Task: estimate the PBEsol on rescaled r2SCAN geometries result for I bound to the Si vacancy in orthorhombic IrSi (space group No. 62) (I coordination: 6 Ir + 4 Si) (remark: not checked against measurements; the lowest interstitial has a host atom off its site, which may take a high barrier to reach; the small cell strains the interstitial, raising its energy).
Answer: ZPE-uncorrected E_bind(I_i–vacancy) with attraction taken as positive 5.46 eV and energy released when the vacancy captures an interstitial I atom (positive if exothermic, with r²SCAN zero-point correction) 5.46 eV